We ran HSE06 on KMnSb (P4/nmm) and found that its calculated band gap E$_g$ is 1.76 eV.